tetragonal gallium aluminum antimonide GaAl₄Sb₅ [I4̄m2] / SCAN / hole eff. mass (directional harmonic avg.): 0.156 m_e
Zn2ScAl3O8 [R-3m] / SG4 / hole eff. mass (directional harmonic avg.): 1.313 m_e
hexagonal gold copper indium oxide AuCuIn₂O₄ [P6̄m2] / DFT (r2SCAN) (remark: doubtful) / hole eff. mass (directional harmonic avg.): 0.815 m_e
tetragonal cadmium aluminum telluride CdAl₂Te₄ [P4̄2m] / HLE16 (remark: doubtful) / hole eff. mass (directional harmonic avg.): 1.024 m_e
rhombohedral Ca₂OS [R3̄m] / DFT (LDA) / hole eff. mass (directional harmonic avg.): 0.592 m_e / Voigt–Reuss–Hill shear modulus: 56.36 GPa / VRH-averaged elastic modulus E: 139.3 GPa / stiffness matrix element C11: 153.1 GPa / stiffness matrix element C12: 58.09 GPa
trigonal FeBaSeO₆ [P312] / TASK (remark: doubtful) / hole eff. mass (directional harmonic avg.): 3.184 m_e
monoclinic Mo₃TeS₂Se₃ [Cm] / r2SCAN+rVV10 / hole eff. mass (directional harmonic avg.): 0.996 m_e / maximum phonon frequency at Γ (simulation cell): 417.1 cm⁻¹ / energy of mixing ΔE_mix (reference states: MoSSe and MoTeSe, both in space group Cm): 1.785 meV/atom
triclinic InAsS₃Se [P1] / DFT (r2SCAN) / hole eff. mass (directional harmonic avg.): 0.923 m_e